rev-vdW-DF2 gives the I_Te defect (next to 2 Bi, 3 In and 1 Sb) in In2BiSbTe4 in P2/m (substitution level 1/16) a calculated energy gap between occupied and unoccupied states of 0.000 eV.
GGA-PBEsol gives Al substituting for Si in hexagonal WSi2 in P6222 (1 in 18) a calculated energy gap between occupied and unoccupied states of 0.000 eV.
r2SCAN0 gives elpasolite Cs2NaCeCl6 a calculated energy gap between occupied and unoccupied states of 5.978 eV and a largest atomic spin magnetic moment of 0.984 Bohr magnetons.
DFT-LDA predicts that ordered In0.625Al0.375As in Pm has a calculated energy gap between occupied and unoccupied states of 0.191 eV and a calculated largest gap near EF of 0.331 eV.
r2SCAN+D3(BJ) predicts that the S_Br defect in a sheet of RhTeBr (substitution level 1/12) has a calculated energy gap between occupied and unoccupied states of 0.484 eV.
rVV10 predicts that the Ru_Si defect in orthorhombic silicon diselenide (substitution level 1/12) has a calculated energy gap between occupied and unoccupied states of 0.350 eV.
HSE06 hybrid DFT predicts that the Sn_Sb defect (site 2 of 2) in Ga6P3AsSb2 in P3m1 (substitution level 1/6) has a calculated energy gap between occupied and unoccupied states of 0.000 eV.
DFT-LDA predicts that the W_Ag defect (5-fold site) in Ag6GeSO8 in I4_1/amd (substitution level 1/12) has a calculated energy gap between occupied and unoccupied states of 0.000 eV.
HSE06+D3(BJ) gives the I_Se defect (next to 6 Bi) in Bi5SbSe2Te7 in P1 (substitution level 1/4) a calculated energy gap between occupied and unoccupied states of 0.000 eV.
DFT-LDA predicts that the Pb_Ga defect in K2LiGaAs2 in Cmce (substitution level 1/4) has a calculated energy gap between occupied and unoccupied states of 0.000 eV.
N12 predicts that the C_O defect in cubic antiperovskite Ca3GeO (x_C = 14.3%) has a calculated energy gap between occupied and unoccupied states of 0.000 eV.
DFT-LDA predicts that Ga substituting for Pb in CaPb4S5 in I4/m (1 in 12) has a calculated energy gap between occupied and unoccupied states of 0.000 eV.